Simulation summary

Calculations on the (110) surface of B2 RuAl (space group Pm-3m) (10.6 Å film) with PBE yield a density of states N(E) averaged over approximately E_F ± 0.2 eV of 0.988 states/eV per atom.